With r²SCAN, we obtain for a Ga atom (bonded to 4 O; 3.91 Å from the defect) (the lower in coupling of 2 such) at an O vacancy (charge 0; the missing O was bonded to 2 Ga and 1 Zn; nearest metals Ga at 1.6 Å, Ga at 1.6 Å, Zn at 2.0 Å, Zn at 3.8 Å and In at 3.8 Å) in amorphous InGaZnO4 (remark: such values missed their lab check; a learned potential made the glass) a ⁷¹Ga C_Q of -8.5 MHz and an EFG tensor asymmetry of 0.53. Calculations on a Ga atom (with a share of the trapped electrons; neighbours O at 1.82, 1.86 and 1.90 Å; nearest metal In at 2.60 Å; 4.5 Å from the defect) at interstitial H (charge -1; as a hydroxyl; nearest metals Ga at 2.5 Å, In at 2.6 Å, In at 2.8 Å, In at 2.9 Å and In at 3.0 Å) in amorphous In-Ga mixed oxide with a molar In-to-Ga ratio of 1:1 with LAK on r2SCAN geometries (remark: such values missed their lab check; a learned potential made the glass; metals trap two of the electrons, and in HSE06 such forms are almost never as stable as charge +1; includes a lasting rearrangement of the glass) yield a ⁷¹Ga C_Q of 12.9 MHz and an EFG tensor asymmetry of 0.61. With r²SCAN, we obtain for a Ga atom (bonded to 4 O; 2.45 Å from the defect) at interstitial H (charge +1; as a hydroxyl; nearest metals In at 2.4 Å, Ga at 2.5 Å, Ga at 2.6 Å, Ga at 2.8 Å and Ga at 3.0 Å) in amorphous oxide with a metal composition of In:Ga:Zn = 1:4:1 (remark: such values missed their lab check; a learned potential made the glass) a ⁷¹Ga C_Q of -10.7 MHz and an EFG tensor asymmetry of 0.28. With r²SCAN, we obtain for a Ga atom (bonded to 4 O; 2.22 Å from the defect) at interstitial H (charge -1; as H on metal; nearest metals Zn at 1.6 Å, Ga at 2.2 Å, Zn at 2.7 Å, Ga at 2.9 Å and In at 3.0 Å) in amorphous oxide with a metal composition of In:Ga:Zn = 1:3:2 (remark: such values missed their lab check; a learned potential made the glass; usually not the lowest form at this charge) a ⁷¹Ga C_Q of -15.2 MHz and an EFG tensor asymmetry of 0.81. Calculations on a Ga atom (bonded to 5 O at 1.86 to 2.08 Å) in amorphous Ga2O3 (pristine, quenched model 4) with LAK on r2SCAN geometries (remark: such values missed their lab check; a learned potential made the glass) yield a ⁷¹Ga C_Q of 7.1 MHz. With LAK on r2SCAN geometries, we obtain for a Ga atom (bonded to 4 O; 3.69 Å from the defect) at an O vacancy (charge +2; the missing O was bonded to 2 In and 1 Ga; nearest metals In at 2.1 Å, Ga at 2.4 Å, In at 2.8 Å, In at 3.1 Å and In at 3.5 Å) in amorphous In-Ga oxide (In:Ga = 3:1) (remark: such values missed their lab check; a learned potential made the glass; includes a lasting rearrangement of the glass; the sign means little, as η is near 1) a ⁷¹Ga C_Q of -11.9 MHz.